First-principles data

tetragonal MgGaAlO$_{4}$ (P4$_{1}$22)
functional: HSE06
theoretical least direct gap: 5.58 eV
theoretical band gap with spin-orbit coupling: 5.57 eV

orthorhombic AgMnSn$_{6}$O$_{16}$ (Pmmm)
functional: r²SCAN
volume: 11.8 Å³ per atom